Li adatom on free-standing single-layer 1H-MoS$_{2}$ with a 21.8° tilt boundary of 5- and 7-fold rings containing Mo-Mo bonds by RPBE on r2SCAN+rVV10 geometries (remark: not checked against measurements) -> out-of-plane migration barrier through the layer from the landing site 1.94 eV
Fe adatom on a free-standing 1T-HfSe$_{2}$ monolayer with a nearest-neighbour Se divacancy across the layer, one vacancy in the top and one in the bottom face by rev-vdW-DF2 on r2SCAN+rVV10 geometries (remark: not checked against measurements; the empty opening is metastable; assumes that the spin changes freely) -> out-of-plane migration barrier through the layer from the landing site 0.88 eV
one Sc adatom on unsupported graphene with a four-atom hole (a C and its three first neighbours) whose 6 dangling bonds are each passivated by one H by HSE06+rVV10 on r2SCAN+rVV10 geometries (remark: not checked against measurements; leaving the opening costs more) -> out-of-plane migration barrier through the layer from the landing site 0.21 eV
one W atom on free-standing monolayer 1H-WS2 with two neighbouring S vacancies in the upper face by HSE06+rVV10 on r2SCAN+rVV10 geometries (remark: not checked against measurements; from below, a trap on the path costs more to leave; leaving the opening costs more) -> permeation barrier through the sheet from the upper side, relative to the adsorption site where the atom lands 3.27 eV, E$_{a}$ for penetration of the sheet from below, from the landing site 1.51 eV
Fe adatom on a free-standing 1T-PtSe$_{2}$ monolayer with a nearest-neighbour Se divacancy across the layer, one vacancy in the top and one in the bottom face by HSE06+rVV10 on r2SCAN+rVV10 geometries (remark: not checked against measurements; leaving the opening costs more) -> out-of-plane migration barrier through the layer from the landing site 0.99 eV
single Cu adatom on suspended monolayer 1H (trigonal prismatic) MoS$_{2}$ with one Mo site occupied by Re by RPBE on r2SCAN+rVV10 geometries (remark: not checked against measurements; assumes that the spin changes freely) -> out-of-plane migration barrier through the layer from the landing site 3.66 eV
1H-TaS$_{2}$ monolayer, free-standing, with one top-side S point vacancy and one Zn atom by rev-vdW-DF2 (remark: not checked against measurements) -> permeation barrier through the sheet from the upper side, relative to the adsorption site where the atom lands 3.61 eV, E$_{a}$ for penetration of the sheet from below, from the landing site 2.85 eV
Au adatom on a free-standing 1T-TiS$_{2}$ monolayer with a nearest-neighbour S divacancy across the layer, one vacancy in the top and one in the bottom face by HSE06+rVV10 on r2SCAN+rVV10 geometries (remark: not checked against measurements; the empty opening is metastable; leaving the opening costs more) -> out-of-plane migration barrier through the layer from the landing site 1.52 eV